Calculated properties

Zn2SnO4 (P4122) with F on 1.56% of the O sites (7.7×10²⁰ cm⁻³) (periodic array of neutral dopants, site beside 3 Zn and 1 Sn, at the undoped r2SCAN lattice, site symmetry 1, no spin-orbit coupling) was studied in r2SCAN (remark: not checked against measurements; another form is close in energy, and other methods may prefer it), where its change in VBM energy due to doping, with the host atom cores as reference equals -0.019 eV, its retained spectral weight at the valence band maximum (VBM) equals 96 %, its F contribution to the valence band maximum equals 0.0 %, its EC(doped) − EC(undoped) with the host cores aligned equals -0.067 eV, its fraction of spectral weight preserved at the conduction band edge equals 99 % and its F-projected weight of the conduction-band edge equals 0.4 %.
Within r2SCAN, S-substituted BP (F-43m, P-site dopant fraction 6.25%, dopant concentration 2.7×10²¹ cm⁻³) (periodic charge-neutral doping, pristine r2SCAN lattice constants, SOC not included) (remark: not checked against measurements) is found to have a change in VBM energy due to doping, with the host atom cores as reference of -0.158 eV, a retained spectral weight at the valence band maximum (VBM) of 98 %, a S contribution to the valence band maximum of 2.3 %, an EC(doped) − EC(undoped) with the host cores aligned of -0.146 eV, a fraction of spectral weight preserved at the conduction band edge of 97 % and a S-projected weight of the conduction-band edge of 6.4 %.
Within TASK on r²SCAN geometries, Ge-substituted InGaZnO4 (R3m, 11.1% of the Zn sublattice, 1.4×10²¹ cm⁻³) (crystalline, separate Ga and Zn layers, periodic dopants (q = 0, site sym. m), undoped r2SCAN cell, w/o SOC) (remark: not checked against measurements) is found to have a change in VBM energy due to doping, with the host atom cores as reference of -0.175 eV, a retained spectral weight at the valence band maximum (VBM) of 73 %, a Ge contribution to the valence band maximum of 0.1 %, an EC(doped) − EC(undoped) with the host cores aligned of -0.265 eV, a fraction of spectral weight preserved at the conduction band edge of 96 % and a Ge-projected weight of the conduction-band edge of 2.7 %.
Within HSE06 on r²SCAN geometries, MgZnO2, Pmc2₁ phase, with 6.25% of O replaced by F (2.6 × 10^21 cm^-3) (ordered alloy, periodic array of neutral dopants, site beside 2 Mg and 2 Zn, at the undoped r2SCAN lattice, site symmetry m, no spin-orbit coupling) (remark: not checked against measurements; another form is close in energy, and other methods may prefer it) is found to have a change in VBM energy due to doping, with the host atom cores as reference of -0.128 eV, a retained spectral weight at the valence band maximum (VBM) of 86 %, a F contribution to the valence band maximum of 0.1 %, an EC(doped) − EC(undoped) with the host cores aligned of -0.470 eV, a fraction of spectral weight preserved at the conduction band edge of 98 % and a F-projected weight of the conduction-band edge of 2.1 %.